formula	symmetry	system	theory	result
SnSc2O	Pnma	-	r2SCAN meta-GGA	shear modulus 39 GPa; Young's modulus 102 GPa
AlGeTe3	R-3	temperature: 300	r2SCAN+rVV10	lattice thermal conductivity in r2SCAN at 300 K in the best direction 5.17 W/(m K); mean lattice thermal conductivity with one isotope of each element at 300 K by the Boltzmann equation in r2SCAN 3.91 W/(m K); share of the heat-carrying phonons' scattering that is by four-phonon collisions at 300 K by the Boltzmann equation in r2SCAN 5.3 %; free path beyond which half of the heat is carried at 300 K by the Boltzmann equation in r2SCAN 46.1 nm; lattice thermal conductivity along a at 300 K by the Boltzmann equation in r2SCAN 5.17 W/(m K); lattice thermal conductivity along b at 300 K by the Boltzmann equation in r2SCAN 5.17 W/(m K)
Ga2Ti2O7	C2/m	-	r2SCAN+U	net magnetic moment 0.00 μB/atom
In11Se16	P-4m2	-	r2SCAN meta-GGA	ratio of the second-greatest to the greatest of the three principal plasma energies 1; share of sunlight that a flat surface absorbs 75 %; transmittance of daylight through a film 10 nm thick 68 %; plasmonic quality −ε1/ε2 at 633 nm 0.00; reflectance at 633 nm 26 %; contrast of the reflectance between polarisations at 633 nm 0 points